DFT results

Crystal	Space group	Case	Theory	Remark	CBM depth below vacuum [eV]	measured
Mo$_{3}$SSe$_{3}$Te$_{2}$	-	ultrathin sheet	PBE	doubtful	3.81	-
tetragonal zirconia	P4$_{2}$/nmc	(100) facet, thickness t = 3.6 Å	HSE06@PBE	-	1.99	ZrO2 (phase not stated): electron affinity = 2.5 eV
In3PAs2	I-4m2	(100) surface, 6.4 Å film	rev-vdW-DF2	-	4.53	-
thortveitite-type indium disilicate	-	(110) facet, thickness t = 10.5 Å	PBEsol	-	5.24	-
berndtite (tin disulfide)	P$\bar{3}$m1	ultrathin sheet, 1L	rVV10	-	5.49	SnS2 (P-3m1): electron affinity = 4.2 eV
BiSbTe2Se	R3m	sheet, 3 layers	HSE06@PBE	doubtful	5.14	-
w-BN	P63mc	(11-20) surface, 5.1 Å film	LDA	-	3.09	BN (cubic, F-43m): electron affinity = -0.3 eV
Cu2O	Pn-3m	(111) surface, 4.9 Å film	PBE+D3	-	4.48	Cu2O (Pn-3m): electron affinity = 3.1 eV (approximate value)
germanium selenide	-	ultrathin sheet	r2SCAN	-	3.35	-
CdMnS2	Pmn21	(100) surface, 4.1 Å film	PBE	-	4.07	-
orthorhombic barium germanate	-	(001) facet, thickness t = 6.4 Å	r2SCAN	-	1.22	-
SnGeSe$_{2}$S$_{2}$	-	ultrathin sheet	PBE+D3(BJ)	-	5.57	-